{"compound": "AuGaTe2", "space_group": "P1", "method": "r2SCAN+rVV10", "m*h (7° off [1−11]) [m0]": 0.27, "m*h (18° off [10−1]) [m0]": 0.56, "m*h (20° off [111]) [m0]": 1.7}
{"compound": "In(SeH)Se", "space_group": "Cc", "method": "r2SCAN+rVV10", "c-axis hole effective mass [m0]": 0.76, "effective hole mass parallel to b [m0]": 0.80, "effective mass of holes normal to the (100) plane [m0]": 22}
{"compound": "Ba4AsTe2Cl", "space_group": "P2/m", "method": "r2SCAN+rVV10", "effective hole mass parallel to b [m0]": 0.43, "effective mass of holes in the [101] direction [m0]": 0.57, "m*h (2° off [10−1]) [m0]": 2.6}
{"compound": "Ba2BiTcO6", "space_group": "I4/m", "method": "DFT-r2SCAN", "ab-plane hole mass [m0]": 4.8, "c-axis hole effective mass [m0]": 14}
{"compound": "NaV5S8", "space_group": "Cm", "method": "DFT-r2SCAN", "effective hole mass parallel to b [m0]": 1.6, "m*h (12° off [10−1]) [m0]": 2.5, "m*h (28° off [101]) [m0]": 3.0}
{"compound": "La2AlCrS6", "space_group": "P21/c", "method": "DFT-r2SCAN", "hole effective mass mh* at 13° from the (001) normal [m0]": 0.96, "effective hole mass parallel to b [m0]": 2.9, "mh* (13° from a) [m0]": 3.1}
{"compound": "K2LaCeS4", "space_group": "P2/m", "method": "r2SCAN+rVV10", "effective hole mass parallel to b [m0]": 22}
{"compound": "Cs2USb2S6", "space_group": "C2/m", "method": "r2SCAN+rVV10", "effective hole mass parallel to b [m0]": 1.1, "c-axis hole effective mass [m0]": 1.2, "effective mass of holes normal to the (100) plane [m0]": 18}
{"compound": "Cd2SnSiP4", "space_group": "I-4", "method": "DFT-r2SCAN", "ab-plane hole mass [m0]": 0.63, "c-axis hole effective mass [m0]": 0.51}
{"compound": "CsPSeS2", "space_group": "Immm", "method": "r2SCAN+rVV10", "m*h,a [m0]": 0.99, "c-axis hole effective mass [m0]": 2.4, "effective hole mass parallel to b [m0]": 5.1}
{"compound": "HfHSBr", "space_group": "R3m", "method": "r2SCAN+rVV10", "ab-plane hole mass [m0]": 0.77, "c-axis hole effective mass [m0]": 2.1}
{"compound": "Mg2Mn3O8", "space_group": "Pmn21", "method": "r2SCAN+U", "effective hole mass parallel to b [m0]": 8.2, "m*h,a [m0]": 14, "c-axis hole effective mass [m0]": 24}